Calculated properties

Zr6GeSb2 (P-62m), ordered, space group P-62m, 50% unlike pairs by rSCAN -> N(E) within ~0.4 eV of E_F 0.555 states/eV per atom
Al4Zr2C5 (R-3m), (10-10) in-plane biaxial strain of -1.5% by vdW-DF2 -> N(E) within ~0.4 eV of E_F 0.165 states/eV per atom
ZrNb3Pt8 (Immm) by LAK -> N(E) within ~0.4 eV of E_F 0.355 states/eV per atom
Mg3WAu12 (P4/mmm) by r²SCAN -> N(E) within ~0.4 eV of E_F 0.540 states/eV per atom
CeAs5 (P21/m), lattice parameters set to CeP5 values by HSE -> N(E) within ~0.4 eV of E_F 0.465 states/eV per atom
ScFeSb (P63mc), ISPIN = 1 by GGA-PBEsol -> N(E) within ~0.4 eV of E_F 1.062 states/eV per atom, total energy with respect to the ferromagnetically initialised solution 66.76 meV per Fe atom
VO (R-3m), started as C2/m by r²SCAN+SOC -> N(E) within ~0.4 eV of E_F 0.646 states/eV per atom, total energy with respect to the R-3m structure 0.06 meV per atom
NbRu5CoAl5 (I-4m2), at p = 12 GPa by HSE -> N(E) within ~0.4 eV of E_F 0.312 states/eV per atom